Pt8Cu (I4/mmm) / GFN1-xTB (tight binding) / average volume per atom 16.9 Å³ per atom
Fe6AlSi (R-3m, rhombohedral) / r2SCAN+rVV10 / electronic DOS in a window of about ±0.2 eV centered on the Fermi energy 0.849 states/eV per atom / spin polarisation of the electronic states near the Fermi level -54.95 % / highest spin moment of any atom 2.578 μB
CePd2Zn3 (P6/mmm, hexagonal) / DFT-r2SCAN / average volume per atom 17.5 Å³ per atom
CsRbPtH4 (I-4m2, tetragonal), [100] axis strained uniaxially by +1% / r2SCAN0 / calculated direct band gap 4.599 eV
LaYTi2O6 (P4/mmm, tetragonal), same cell size and shape as LaYSc2O6 / PBEsol+DMFT / largest long-lived d-shell local moment in the paramagnetic state 0.256 μB / maximum short-time (τ = 0) d-shell moment 1.313 μB / ratio of the quasiparticle effective mass to the band mass 1.415
half-Heusler TiNiGe (F-43m, cubic), [111] axis strained uniaxially by +1.6% / SevenNet-l3i5 (machine-learned potential) / average volume per atom 14.9 Å³ per atom
ZnH12TeO9 (R3, rhombohedral) / DFT-PBEsol / formation energy -1.16 eV atom⁻¹
UCo5Si3 (P4/mmm) / MACE-MPA-0 (machine-learned potential) / average volume per atom 12.8 Å³ per atom
Ag7AuCd2Sb (Cm, monoclinic), same cell size and shape as Ag7AuGa2Sb / rMS-RPBEl / electronic DOS in a window of about ±0.4 eV centered on the Fermi energy 0.260 states/eV per atom
Sr4AgAu2Bi (R-3m, rhombohedral) / PET-OMat-S (machine-learned potential) / B_0 25 GPa
Ni7CuN2 (P4/mmm, tetragonal) / HSE12s / calculated E_g 0.00 eV
MnFe5Pd2 (I4/mmm, tetragonal) / DFT-PBEsol / net magnetization 2.16 μB/atom